Calculated properties

[LDA] AgCrO3F (C2/m): average electron effective mass = 3.02 m₀
[PBEsol] Na3HoCl6 (P21/c), (0 0 1) facet, 5.0 Å film: electron affinity = 5.31 eV
[r²SCAN] CoPt3 (Pm-3m), Zr substituting for Pt, 1 in 24: electronic density of states near the Fermi level (within about 0.4 eV) = 0.769 states/eV per atom, spin polarization near the Fermi level = -28.10 %, net spin magnetization integrated over the cell = 22.77 μ_B, highest spin moment of any atom = 2.275 μ_B
[PBEsol] Ti3MoC3N (R3m) (remark: without LO-TO splitting): highest Γ-point phonon frequency = 710 cm^-1